We ran DFT (r2SCAN) on Y6SnAs3S2 (C2/m) and found that its position of the reflectivity dip is 600 nm and its reflectance at the local minimum of the reflection spectrum is 29 %.